Computed values

LAK predicts that Mg2GaSbN4 [Pmn21, #31] has a calculated excess of the least direct gap over the band gap in LAK of 0.00 eV.